Calculated properties

| Formula | Symmetry | System | Functional | Remark | Result |
|---|---|---|---|---|---|
| InGaZnO4 | P2/m | Li on Zn's site next to N on O's site, with its cations ordered, in its lowest form at each charge | DFT (r2SCAN) | the supercell may bias an open shell's anisotropy; not checked against measurements | slope of the formation energy with tensile biaxial strain in the (001) plane (charge +3, Fermi level at the valence band top) -5 meV/%; slope of the formation energy with tensile strain under uniaxial stress along [100] (charge +3, Fermi level at the valence band top) -49 meV/% |
| gas-phase dissociation SnMe(OH)2 → Sn(OH)2 + CH3 | - | - | ωB97M-V//ωB97X-D3(BJ) | not checked against measurements | bond dissociation energy at 0 K 0.79 eV |
| amorphous SiO2 with 4.1 OH per nm² | - | etch step (*O)2SiF2 + PF5(g) → (*O)SiF3 + *OPF4 (PF5 breaking the Si-O back bond; once the site has reacted with 1 HF), at the Si that starts bonded to F at 1.57, F at 1.58, O at 1.59 and O at 1.61 Å, whose 1.59 Å bond breaks, 1.45 nm² cell | r2SCAN+rVV10 | one patch of a glass that a learned potential made; one site of one small amorphous model; the surface is metastable, as it has a lower form | zero-point correction to the activation barrier (from the adsorbed state) 0.00 eV; zero-point correction to the transition-state energy (relative to the separated reactants) 0.03 eV; zero-point correction to the adsorption energy before reaction 0.02 eV; zero-point correction to the reaction energy (from the separated reactants to the product) 0.01 eV |
| gaseous LaCl3(NCMe)⁺ | - | doublet, cation of: (acetonitrile)trichlorolanthanum | ωB97X-D3(BJ) | - | highest Hirshfeld spin population on one Cl atom 0.50; Hirshfeld spin population on the acetonitrile ligand 0.00 |
| Si-doped m-HfO<sub>2</sub> (space group P21/c), 6.25 cat.% Si, with uncompensated O vacancies at 3.12% of O sites | - | stress-free, one quasi-random Hf30Si2O62 cell | r2SCAN+rVV10 | not checked against measurements | mean static permittivity (at fixed strain) 17.3; mean optical permittivity 4.67; lowest principal static permittivity (at fixed strain) 15.1; middle principal static permittivity (at fixed strain) 17.3; highest principal static permittivity (at fixed strain) 19.4 |
| the Σ99 (557)[1-10] symmetric tilt grain boundary in fcc Ir | - | - | PBEsol + Landauer transport | the same calculation in r2SCAN missed its lab check; a lower structure may exist | specific resistance 0.551 fΩ m²; mean electron reflection probability 51.7 %; Landauer conductance per area 0.9380 ×10¹⁵ S/m² |
| amorphous Ta<sub>2</sub>O<sub>5</sub> surface with an OH density of 4.7 nm⁻² | - | reaction O-H* + Ru(EtCp)2 → O-Ru(EtCp)* + EtCpH (Ru(EtCp)2 = bis(ethylcyclopentadienyl)ruthenium) at a full inhibitor layer of butanethiol (bound by BuSH + OH* → C4H9S* + H2O; 3.1 per nm²), less one molecule per cell,, 1.27 nm² cell, gas at 10 Pa | transition-state theory on rev-vdW-DF2//r2SCAN+rVV10 | not checked against measurements; no saddle was found; one patch of a glass that a learned potential made; the products lie above the transition state; the slab has a lower form; with estimated vibrations | log10 of the reaction probability per collision (250 °C) -9.8 |
| nickel monoaluminide | Pm-3m | Au solute, rich limits set by the pure elements or spontaneous vacancies, ignoring other compounds | RPBE on r2SCAN geometries | the same calculation in r2SCAN missed its lab check | equilibrium activation energy of diffusion by Al vacancies, from its most stable site (Ni-rich) 2.73 eV; equilibrium activation energy of diffusion by Al vacancies, from its most stable site (Al-rich) 4.85 eV |
| elementary step TiI4(ads) + H(ads) → TiI3(ads) + HI(ads) on the Al-terminated (110) surface of Al3Ti | - | - | r2SCAN+rVV10//rev-vdW-DF2 | this method puts whole depositions too far uphill; may include the slab's own magnetism | reaction energy (each species adsorbed separately) 1.50 eV |
| bare Cu(111) | - | O atom (bonded to Mo, and to 2 Cu of the surface) of intact adsorbed MoO2Cl2, coverage 1.14 per nm² | PBEsol ΔSCF on r2SCAN+rVV10 geometries | not checked against measurements; partly dissociated, with a bond stretched by over 18%; at best metastable, as a reacted form is lower | core-level O 1s binding-energy shift (relative to O bonded to Mo in gaseous MoO2Cl2, after adding the adsorbate-free surface's work function) -3.14 eV |
| gas-phase reaction Mo(CH2CHCH2)4 → Mo(CH2CHCH2)2(CH2CHCH) + CH3CHCH2 | - | - | CCSD(T)//PBE0-D3(BJ) | not checked against measurements | reaction enthalpy at 298 K 163.6 kJ/mol |
| β-Si<sub>3</sub>N<sub>4</sub>(0001) terminated with 6.0 NH<sub>2</sub> and 6.0 NH groups per nm² | - | reaction N-H* + MgCp2 → N-Mg(C5H5)* + CpH (first ligand exchange), 1.50 nm² cell | transition-state theory on rev-vdW-DF2//r2SCAN+rVV10 | r2SCAN+rVV10 missed its lab check on barriers; a higher saddle may lie on the way | log10 of the rate constant of crossing the barrier in s⁻¹ (from the adsorbed state, 100 °C) -3.0; log10 of the rate constant of crossing the barrier in s⁻¹ (from the adsorbed state, 200 °C) 0.3; log10 of the rate constant of crossing the barrier in s⁻¹ (from the adsorbed state, 300 °C) 2.4; log10 of the rate constant of crossing the barrier in s⁻¹ (from the adsorbed state, 400 °C) 3.9 |